compound	space group	case	lab value	functional	result
SiTe2 (silicon ditelluride)	P21/c	-	SiTe2 (phase not stated): density 4.39 g/cm³	r2SCAN meta-GGA	calculated density 4.58 g/cm³; energy above the convex hull of competing phases 5 meV/atom; E_coh per atom 3.17 eV/atom
PtSnO4	P2/m	-	-	r2SCAN meta-GGA	calculated density 9.10 g/cm³; energy above the convex hull of competing phases 27 meV/atom; E_coh per atom 4.60 eV/atom
HfTiCuGa2Al3	Pmm2	-	-	DFT (PBEsol)	calculated density 6.93 g/cm³; energy above the convex hull of competing phases 4 meV/atom; electronic DOS g(E_F) 0.30 per eV per atom
LiCaN	Pnma	no spin	-	r2SCAN meta-GGA	calculated density 2.40 g/cm³; E_coh per atom 3.57 eV/atom
Tc2Ru2C	P63/mmc	-	-	r2SCAN meta-GGA	calculated density 11.14 g/cm³; energy above the convex hull of competing phases 53 meV/atom; E_coh per atom 6.56 eV/atom; electronic DOS g(E_F) 0.66 per eV per atom
Ir4Pt	R-3m	-	-	r2SCAN meta-GGA	calculated density 22.22 g/cm³; energy above the convex hull of competing phases 27 meV/atom; E_coh per atom 6.78 eV/atom; electronic DOS g(E_F) 1.02 per eV per atom
Zr2Zn	I4/mmm	-	-	DFT (PBEsol)	calculated density 6.97 g/cm³; energy above the convex hull of competing phases 27 meV/atom; electronic DOS g(E_F) 1.17 per eV per atom
Cu6HgTi2Se8	P-4m2	-	-	HSE06 hybrid DFT	calculated density 5.62 g/cm³; energy above the convex hull of competing phases 28 meV/atom
PtAl2V2Te7	P3m1	-	-	r2SCAN+D4	calculated density 6.15 g/cm³; energy above the convex hull of competing phases 56 meV/atom; electronic DOS g(E_F) 0.00 per eV per atom
Zr3GaO	Cmcm	-	-	r2SCAN meta-GGA	calculated density 7.04 g/cm³; energy above the convex hull of competing phases -2 meV/atom; E_coh per atom 6.05 eV/atom; electronic DOS g(E_F) 0.47 per eV per atom
ScZr5Ni3	Fmmm	-	-	r2SCAN meta-GGA	calculated density 6.83 g/cm³; energy above the convex hull of competing phases 36 meV/atom; E_coh per atom 5.43 eV/atom; electronic DOS g(E_F) 1.02 per eV per atom
Sc2Os3Al	P63/mmc	-	-	DFT-LDA	calculated density 11.99 g/cm³; energy above the convex hull of competing phases 34 meV/atom; electronic DOS g(E_F) 0.94 per eV per atom